Simulation summary

When In dopant at the coincident-lattice interphase boundary between Cu(111) and body-centred cubic Ta(110) (most stable site, one solute atom per 0.78 nm², matched at 14:10 surface cells, rotated by 10.2°, Ta strained by 3.1% and -2.7%) is calculated with DFT-r2SCAN (remark: an idealized interface, with no sites tried inside the Ta), the smallest In-Cu spacing around the In solute is 2.58 Å, the smallest In-Ta spacing around the In solute is 2.80 Å, the Bader charge of solute In is 0.11 e and the volume of the Voronoi polyhedron around the In solute is 14.5 Å³.